Simulation summary

A Ga atom (bonded to 4 O; 3.24 Å from the defect) at an O vacancy (charge 0; the missing O was bonded to 3 In; nearest metals In at 1.8 Å, In at 1.9 Å, In at 2.3 Å, Ga at 3.2 Å and Zn at 3.6 Å) in amorphous InGaZnO4 of low density (4.75 g/cm³) was studied in LAK on r2SCAN geometries (remark: such values missed their lab check; a learned potential made the glass), where its C_Q (e²qQ/h) of ⁷¹Ga equals 18.6 MHz.
A Ga atom (bonded to 4 O; to 5 O without the defect; 2.19 Å from the defect) at an O vacancy holding one H (charge -1; as H on metal; the missing O was bonded to 4 Ga; nearest metals Ga at 1.9 Å, Ga at 2.1 Å, Ga at 2.2 Å, Ga at 2.3 Å and Ga at 3.2 Å) in non-crystalline Ga₂O₃ was studied in HSE06 on r2SCAN geometries (remark: such values missed their lab check; a learned potential made the glass; metals trap two of the electrons, and in HSE06 such forms are almost never as stable as charge +1), where its C_Q (e²qQ/h) of ⁷¹Ga equals 28.1 MHz.